Simulation summary

crystal & symmetry & system & functional & result \\
\hline
Sb$_2$S$_3$ & R$\bar{3}$m & +2.4% equibiaxial strain in (0001) & PET-OMat-S+D3(BJ) (machine-learned potential) & lowest q = 0 optical phonon frequency ν$_{opt}$ (minus sign if imaginary) 51.20 cm^-1 \\
K$_5$PH$_2$ & P4/mmm & - & PBE+D3(BJ) & lowest q = 0 optical phonon frequency ν$_{opt}$ (minus sign if imaginary) 55.82 cm^-1 \\
WVN$_2$ & P4/mmm & - & MACE-MPA-0 (machine-learned potential) & lowest q = 0 optical phonon frequency ν$_{opt}$ (minus sign if imaginary) -155.2 cm^-1 \\
Mg$_3$CdF$_8$ & Pmmm & lattice fixed to that of Mg$_3$ZnF$_8$ & SevenNet-l3i5+D3(BJ) (machine-learned potential) & lowest q = 0 optical phonon frequency ν$_{opt}$ (minus sign if imaginary) -107.4 cm^-1 \\
LiNbO3-type MnSnO$_3$ & - & - & SevenNet-l3i5 (machine-learned potential) & lowest q = 0 optical phonon frequency ν$_{opt}$ (minus sign if imaginary) 125.0 cm^-1 \\
L12 Pt$_3$Fe & - & - & PBEsol & lowest q = 0 optical phonon frequency ν$_{opt}$ (minus sign if imaginary) 109.6 cm^-1 \\
NaLiClBr & R3m & -1.5% axial strain in the [0001] direction & PBE & lowest q = 0 optical phonon frequency ν$_{opt}$ (minus sign if imaginary) 81.72 cm^-1; mean electronic dielectric constant ε$_∞$ 2.908; polarization-averaged long-wavelength refractive index 1.705; optical birefringence (extraordinary minus ordinary) -0.012 \\
1T-VS2 & P-3m1 & on the lattice of PtS2 & PBE+D3(BJ) & lowest q = 0 optical phonon frequency ν$_{opt}$ (minus sign if imaginary) 52.29 cm^-1 \\
rhombohedral GeSe & - & +2% equibiaxial strain in (0001) & PBEsol & lowest q = 0 optical phonon frequency ν$_{opt}$ (minus sign if imaginary) -30.30 cm^-1 \\
PbCdSe$_2$ & R$\bar{3}$m & - & revPBE & lowest q = 0 optical phonon frequency ν$_{opt}$ (minus sign if imaginary) 47.37 cm^-1 \\
PtNi$_5$ & P2/m & - & MACE-MPA-0 (machine-learned potential) & lowest q = 0 optical phonon frequency ν$_{opt}$ (minus sign if imaginary) 94.60 cm^-1 \\
GaAl$_4$P$_5$ & Imm2 & - & MACE-MPA-0+D3(BJ) (machine-learned potential) & lowest q = 0 optical phonon frequency ν$_{opt}$ (minus sign if imaginary) 85.60 cm^-1 \\